DFT results

interstitial hydrogen near the interface of nitridated SiO2 on 4H-polytype SiC(11-20), depth 3.7 Å in 4H-SiC (interface 1), coordination 1C+1Si for q = +1, 3Si for q = -1 / HISS (remark: one site in one model; a metastable level in HSE06; the same calculation in HSE06 missed its lab check) / thermodynamic charge-state transition energy (+1/0) measured from the valence band top of 4H-SiC: 2.78 eV / thermodynamic charge-state transition energy (0/-1) measured from the valence band top of 4H-SiC: 1.67 eV